compound & symmetry & method & remark & result \\
\hline
NiGeIrO6 & P-31c & DFT (r2SCAN) & - & mean atomic spin moment of nickel including its induced spin density 1.87 μ_B; mean atomic spin moment of iridium including its induced spin density 2.47 μ_B \\
hexagonal YScIn & P6$_3$/mmc & DFT (r2SCAN) & - & mean atomic spin moment of yttrium including its induced spin density 0.46 μ_B; mean atomic spin moment of scandium including its induced spin density 0.39 μ_B \\
garnet-type Co$_3$Al$_2$Si$_3$O$_{12}$ & - & r²SCAN+U & - & mean atomic spin moment of cobalt including its induced spin density 3 μ_B \\
tetragonal V$_2$NiGe & P4/mmm & DFT (r2SCAN) & With all its spins parallel, the crystal lies 58 meV per spin above this order in r2SCAN, which is far less than in the model. So its spins don't follow the model, and none of these values can be relied on & mean atomic spin moment of vanadium including its induced spin density 1.31 μ_B \\
trigonal RbCrVI$_6$ & P312 & r²SCAN+U+rVV10 & - & mean atomic spin moment of chromium including its induced spin density 3 μ_B; mean atomic spin moment of vanadium including its induced spin density 3 μ_B \\
tetragonal Ba$_4$Fe$_2$S$_4$I$_5$ & I4/m & DFT (r2SCAN) & - & mean atomic spin moment of iron including its induced spin density 4.06 μ_B \\
monoclinic AgPdAs$_2$O$_7$ & C2 & DFT (r2SCAN) & - & mean atomic spin moment of palladium including its induced spin density 1 μ_B \\
triclinic CsNiCr$_2$O$_8$ & P$\bar{1}$ & r²SCAN+U & - & mean atomic spin moment of nickel including its induced spin density 1 μ_B \\